formula & space group & system & observed & theory & remark & result \\
\hline
AlIn$_3$P$_2$Sb$_2$ & Cmm2 & - & - & GGA-PBEsol & - & volume 28.3 Å³/atom \\
HfSrP$_2$O$_8$ & P$\bar{3}$m1 & - & - & r²SCAN & - & electron effective mass 0.70 m0 \\
Pd$_2$PtFe$_2$Mn & P2/m & lattice fixed to that of MnFe$_2$PtNi$_2$ & - & GGA-PBEsol & - & total magnetic moment per atom 1.50 μ_B/atom \\
KHBr2 & R-3m & - & - & AM05 & - & calculated energy band gap 4.68 eV \\
InRu$_4$Mg$_5$ & P4/mmm & - & - & r2SCAN+SOC & - & N(E) within ~0.2 eV of E$_F$ 0.876 states/eV per atom \\
FeKO$_6$Br & P312 & at 5 gigapascals & - & HSE & - & volume 12.7 Å³/atom \\
orthorhombic distrontium germanide & Pnma & lattice fixed to that of Sr$_2$Si & - & HSE06@PBE & - & calculated energy band gap 0.85 eV \\
TaMo$_4$N$_4$ & I4/m & - & - & SOGGA11 & - & N(E) within ~0.2 eV of E$_F$ 0.364 states/eV per atom \\
NbTa$_2$SbO$_{10}$ & Pm & +4.5% biaxial strain parallel to (010) & - & GGA-PBEsol & doubtful & reciprocal of the direction-averaged inverse hole effective mass 5.984 m0 \\
Rb3TcO4 & I-42m & -1% uniaxial strain along [100] & - & RS-DDH & - & calculated direct gap E$_g$,dir 3.728 eV \\
Ga$_2$CuV & P4/mmm & - & - & RPA@r2SCAN & doubtful: it includes the strain energy of another functional's geometry & formation energy -0.22 eV per atom \\
UCs$_2$I$_6$ & Fm$\bar{3}$m & - & - & LDA+U & doubtful & N(E) within ~0.2 eV of E$_F$ 0.911 states/eV per atom; near-E$_F$ spin polarization 100 % \\
BiOF & - & sheet & - & r²SCAN & - & IP 7.15 eV \\
CdAg$_2$GeS$_3$Te & P1 & - & - & r²SCAN & - & volume 24.9 Å³/atom \\
CuY$_3$Se$_6$ & P$\bar{1}$ & uniaxial [001] strain of +3% & - & HSE & - & strain energy E$_s$ 4.299 meV atom⁻¹; tension-positive uniaxial stress 1.771 GPa \\
rock-salt HfN & Fm-3m & - & shear modulus = 202 GPa (cubic), Young's modulus = 530 GPa (fcc), Poisson's ratio = 0.25 (cubic) & HSE & - & N(E) within ~0.2 eV of E$_F$ 0.262 states/eV per atom; Fermi-surface average of v$_F$ 12.65 10⁵ m/s; Hill-averaged shear modulus G$_H$ 172.2 GPa; Hill-averaged Young's modulus 430.5 GPa; ν (Hill average) 0.250; longitudinal acoustic velocity (polycrystalline average) 6.111 km s⁻¹ \\